{"formula": "tetragonal HfPt9Zn2", "sg": "P4/mmm", "case": "gold substitutional on platinum (Au_Pt) (site 3 of 4), substitution level 1/18", "xc": "HSEsol", "density of states within about 0.4 eV of the Fermi level [states/eV per atom]": 0.503}
{"formula": "tetragonal Al2CuIr2NiZr2", "sg": "P-4m2", "xc": "hybrid DFT (HSE06)", "energy of formation [eV/atom]": -0.80}
{"formula": "AgAuSc", "case": "(110) surface slab, ~7 Å thick, outermost Ag replaced by Pd", "xc": "GAM", "work function [eV]": 3.77}
{"formula": "1T-TiTe2", "sg": "P-3m1", "case": "Sb substituting for Ti, 1 in 9", "xc": "HSE06+D3(BJ)", "substitution energy [eV]": 3.00}
{"formula": "tetragonal CaCuGe2Pt", "sg": "I-4m2", "xc": "DFT-PBEsol", "density of states within about 0.2 eV of the Fermi level [states/eV per atom]": 0.455, "shear modulus (Hill average) [GPa]": 28.43, "Young's modulus (Hill average) [GPa]": 77.79, "elastic constant C11 [GPa]": 149.2, "elastic constant C12 [GPa]": 48.52, "elastic constant C13 [GPa]": 85.26}
{"formula": "GaAlSeS", "sg": "P3m1", "case": "neutral S vacancy, 36-atom cell, from the pure elements", "xc": "r2SCAN+D3(BJ)+SOC", "remark": "doubtful: it includes the strain energy of another functional's geometry", "defect formation energy [eV]": 4.43}
{"formula": "rhombohedral CdPb3Te4", "sg": "R-3m", "xc": "DFT (r2SCAN)", "lattice constant a [Å]": 4.540, "lattice constant c [Å]": 44.45}
{"formula": "tetragonal GeNa2O5Ti", "sg": "P4/nmm", "case": "neutral germanium monovacancy (V_Ge), 36-atom supercell", "xc": "r2SCAN+rVV10", "net spin moment of the cell [μB]": 4, "largest spin moment on one atom [μB]": 0.887}
{"formula": "monoclinic B6P5Sb", "sg": "Cm", "case": "sulfur substitutional on phosphorus (S_P) (site 4 of 5), substitution level 1/10", "xc": "DFT (r2SCAN)", "calculated widest gap near the Fermi level [eV]": 0.495, "calculated gap between filled and empty levels [eV]": 0.000}
{"formula": "Ti3Nb3Ir2", "sg": "R32", "xc": "hybrid DFT (HSE06)", "density of states within about 0.4 eV of the Fermi level [states/eV per atom]": 0.611}
{"formula": "monoclinic BiPSb2Sn2Zn2", "sg": "C2", "xc": "vdW-DF3-opt1", "remark": "doubtful: it includes the strain energy of another functional's geometry", "energy of formation [eV/atom]": -0.02}
{"formula": "triclinic HfTe18Ti5", "sg": "P1", "xc": "HSE06+D3(BJ)", "density of states within about 0.4 eV of the Fermi level [states/eV per atom]": 0.274}
{"formula": "monoclinic Co2O7V2(010) surface", "sg": "C2/m", "case": "slab thickness = 4.2 Å", "xc": "DFT-PBEsol", "net moment [μB/atom]": 0.55}
{"formula": "tetragonal GaIn6N7", "sg": "I-4m2", "xc": "r2SCAN+D3(BJ)", "energy of formation [eV/atom]": -0.18}
{"formula": "4Hb-S2Ta", "case": "tellurium substitutional on tantalum (Te_Ta) (site 1 of 2), dopant: Te, 8.33%", "xc": "DFT (r2SCAN)", "density of states within about 0.4 eV of the Fermi level [states/eV per atom]": 0.522}
{"formula": "AlB2-type B2Cr(11-20) surface", "sg": "P6/mmm", "case": "slab thickness = 5.9 Å", "xc": "PET-OMat-S (machine-learned potential)", "surface energy [J/m2]": 2.59}
{"formula": "monoclinic S8SnTaV2", "sg": "P2/m", "xc": "DFT (r2SCAN)", "net moment [μB/atom]": 0.25}
{"formula": "ZrMoS2Te2", "sg": "Cm", "xc": "HSE06+D3(BJ)", "density of states within about 0.4 eV of the Fermi level [states/eV per atom]": 0.380}
{"formula": "rhombohedral IrOSc3", "sg": "R-3c", "xc": "DFT-PBEsol", "density of states within about 0.2 eV of the Fermi level [states/eV per atom]": 1.019, "shear modulus (Hill average) [GPa]": 51.22, "Young's modulus (Hill average) [GPa]": 136.4, "elastic constant C11 [GPa]": 220.5, "elastic constant C12 [GPa]": 103.8, "elastic constant C13 [GPa]": 85.65}
{"formula": "SrAuBiSe3", "sg": "P21/m", "xc": "DFT-PBEsol", "calculated gap between filled and empty levels [eV]": 0.000}
{"formula": "trigonal InSn2Te3", "sg": "P-3m1", "xc": "MS1", "remark": "doubtful: it includes the strain energy of another functional's geometry", "energy of formation [eV/atom]": -0.25}
{"formula": "monoclinic SSe3SnZr", "sg": "Pm", "xc": "MS0", "mean electron mass [m_e]": 0.80}
{"formula": "tetragonal Ge2IrLaMg(100) surface", "sg": "I-4m2", "case": "slab thickness = 12.5 Å", "xc": "DFT (r2SCAN)", "surface energy [J/m2]": 1.31}
{"formula": "tetragonal GdTe2(100) surface", "sg": "P4/nmm", "case": "slab thickness = 4.4 Å", "xc": "DFT-PBEsol", "mean distance to the nearest neighbour [Å]": 3.083, "distance between the film's outermost nuclei [Å]": 3.486, "shortest distance between two atoms [Å]": 3.011}